Calculated properties

## amorphous InGaZnO4, O atom (bonded to 1 In, 1 Ga and 1 Zn; 3.10 Å from the defect) at an O vacancy (charge 0; the missing O was bonded to 2 Ga and 1 Zn; nearest metals Ga at 1.3 Å, Zn at 1.9 Å, Ga at 2.5 Å, Ga at 3.1 Å and Zn at 3.4 Å)
r2SCAN meta-GGA results
remark: such values missed their lab check; a learned potential made the glass
NQCC C_Q for ¹⁷O: 4.25 MHz
EFG asymmetry parameter η: 0.45

## L12 Ir3Zr
TASK results
remark: not checked against measurements
ρ₀ × λ, isotropic constant electron mean free path: 8.31 ×10⁻¹⁶ Ω m²